Computed values

Compound  Space group  System  Theory  Calculated lowest direct band-gap energy E_dir [eV]
CsLuC2O6  C2/c  -  HSE06@PBE  6.786
LaBiAl2O6  I-42m  constrained to the LaYAl2O6 lattice  HSE06 hybrid DFT  3.984
In2GaYN4  Pm  -  HSE06 hybrid DFT  1.740
MgGaInO4  Imma  -  SCAN  2.792
VReS4  -  nanosheet, in-plane ε_xx = ε_yy = +2%  HSE06 hybrid DFT  1.692
Ge2SiN4  Cc  -  GGA-PBEsol  2.408
Cs6Se2ICl  P-6m2  -  HSE06@PBE  2.599
GeSi5N8  Pm  +2% uniaxial strain along [010], other dimensions held  HSE06@PBE  5.568